Simulation summary

unpassivated, adsorbate-free p(2x2) Ge(100) with asymmetric surface dimers, reaction SiH3Me → SiH2Me* + H* (SiH3Me = methylsilane), slab cell with a surface area of 1.28 nm² by r2SCAN+rVV10 -> d_TS(Si–Ge) of the bond formed in the reaction 2.73 Å, d_TS(H–Ge) of the bond formed in the reaction 1.66 Å, d_TS(Si–H) of the bond cleaved in the reaction 1.80 Å, lower bound on the imaginary frequency of the transition state 256 cm^-1, zero-point energy correction to the transition-state energy relative to the separated reactants -0.04 eV
clean silicon (001) surface with a 2×1 reconstruction, reaction SiH4(g) → SiH3* + H* (dissociative adsorption; SiH3 goes to the Ge atom and H to the Si atom) at neighbouring atoms of two dimers in one row (bare Si and bare Ge), lateral cell area of 2.36 nm² by r2SCAN+rVV10 -> transition-state interatomic distance of the Si–Ge bond made in the reaction 2.87 Å, transition-state interatomic distance of the H–Si bond made in the reaction 1.72 Å, d(Si–H) at the TS (bond cleaved) 1.72 Å, lower bound on the imaginary frequency of the transition state 269 cm^-1
otherwise hydrogen-terminated Ge(001) 2x1 surface, reaction Si2H6(g) → Si2H5* + H* (dissociative adsorption; Si2H5 goes to the Ge atom and H to the Sn atom) at the two atoms of one dimer (bare Ge and bare Sn), lateral cell area of 2.56 nm² by r2SCAN+rVV10 -> transition-state interatomic distance of the Si–Ge bond made in the reaction 2.73 Å, transition-state interatomic distance of the H–Sn bond made in the reaction 2.23 Å, d(Si–H) at the TS (bond cleaved) 1.62 Å, lower bound on the imaginary frequency of the transition state 206 cm^-1